Compound  System  Functional  Remark  Isotropic component of the aluminum-27 hyperfine interaction [MHz]  ²⁷Al anisotropic hyperfine constant b (A∥ = a + 2b) [MHz]
α-alumina  v_Al, charge -1, spin 1, about C1 symmetry, nucleus: Al with 6 O at 1.83 to 1.99 Å, 1.93 Å from the atom with the most spin  HSE06 hybrid DFT  the isotropic part lacks core polarization  -12.0  0.66